Computed values

Crystal & Case & Functional & Remark & EB(Co 2p3/2) (EF = 0, calibrated to one experimental line) [eV] \\
\hline
clean Co(0001) & surface Co atom (bonded to 9 Co, and to N of the adsorbate; 0.2 Å above the adsorbate-free surface's top heavy atom; one of 2 alike) beside the adsorbed product of the step SiH3(NiPr2) → SiH3* + NiPr2*, adsorbed at an areal density of 1.19/nm² & r2SCAN ΔSCF on r2SCAN+rVV10 geometries & its lab check passed, but had no case like this; its calibration, in a metal, may not carry over; the product may have lower forms; about the mean of a spin-split line & 778.39 \\